| formula | space group | functional | lattice constant a [Å] | length of lattice vector c [Å] |
|---|---|---|---|---|
| trigonal SSe5Zn6 | #156 | PBEsol | 3.944 | 19.44 |